DFT results

Q: What does PBE0 give for NbSI2 (C2, monoclinic) (using the NbSBr2 cell parameters)?
A: The calculated energy gap is 2.12 eV.

Experimentally, Ga0.25Al0.75As (alloy, F-43m) has a band gap of 2.0 eV (300 K, indirect, Schottky barrier photoresponse).
Q: What does HSEsol give for Al3GaAs4 (R3m, rhombohedral)?
A: The calculated energy gap is 1.99 eV.

Task: estimate the HSE06 result for Cu2Fe3Pt3 (Cmmm, orthorhombic) (using the Ni3Fe3Cu2 cell parameters).
Answer: calculated energy gap 0.00 eV

When TaN (P-62m) is measured, the band gap is 0 eV (ε, hexagonal, a metal, no gap).
Q: What does HSE12s give for epsilon-TaN (P-62m, hexagonal)?
A: The calculated energy gap is 0.00 eV.

Task: estimate the HSE06 result for Cu2MgCl4 (Aem2) (at 1 GPa).
Answer: calculated energy gap 2.97 eV

Task: estimate the r²SCAN result for HfZrCN (P4mm).
Answer: calculated energy gap 0.00 eV

Q: What does GW (G₀W₀@HSE06) give for B6P5As (Cm, monoclinic) (applied [001]–[010] shear of +3.38%)?
A: The calculated energy gap is 1.73 eV.

Task: estimate the LDA result for MoNb2TaAs4 (Pmm2, orthorhombic).
Answer: calculated energy gap 0.00 eV

Task: estimate the optPBE-vdW result for In4AlGa5As8Bi2 (C2) (+2.25% shear strain between [010] and [100]).
Answer: calculated energy gap 0.00 eV

Task: estimate the TASK result for stannite HgCu2SiTe4 (I-42m, tetragonal).
Answer: calculated energy gap 0.57 eV

Q: What does HSE06 give for ZnCd4STeSe3 (C2, monoclinic) (ε = +2.4% along [010], all other strain components zero)?
A: The calculated energy gap is 1.41 eV.

Task: estimate the HSE06 result for argyrodite Li6PO5Cl.
Answer: calculated energy gap 7.32 eV

Q: What does TM give for CuAsSe (Pbcn) (remark: doubtful: the gap is so narrow that the bands may be crossed or inverted)?
A: The calculated energy gap is 0.02 eV.

Task: estimate the r²SCAN result for ZnYbSbF (P4/nmm, tetragonal) (remark: 4f levels left out).
Answer: calculated energy gap 0.60 eV

Task: estimate the HSE06 result for HfMn2Ni9 (P4/mmm).
Answer: calculated energy gap 0.00 eV

Task: estimate the PBEsol result for ZrCu2Pb (P63/mmc) (on the lattice of ZrCu2Sn).
Answer: calculated energy gap 0.00 eV

Q: What does HSE06 give for Al5InAs3P3 (P3m1, trigonal) (-1.5% uniaxial deformation along [11-20])?
A: The calculated energy gap is 1.13 eV.

Q: What does HSE06 give for Zn2LaBiO6 (R-3)?
A: The calculated energy gap is 3.46 eV.

Task: estimate the M11 result for CdCaBaSb2 (Cmc21, orthorhombic).
Answer: calculated energy gap 5.35 eV

Q: What does optPBE-vdW give for HgAg2SiSe4 (I-42m, tetragonal)?
A: The calculated energy gap is 0.00 eV.

Q: What does BEEF-vdW give for CrTaZrC (P-6m2, hexagonal)?
A: The calculated energy gap is 0.00 eV.

Q: What does rev-vdW-DF2 give for Ga2In2Se3Te3 (P2/m, monoclinic)?
A: The calculated energy gap is 0.00 eV.

Task: estimate the HSE06 result for InPt3Mg4 (P4/mmm, tetragonal).
Answer: calculated energy gap 0.00 eV

Task: estimate the HSE06 result for Al3Co2 (I4/mmm, tetragonal).
Answer: calculated energy gap 0.00 eV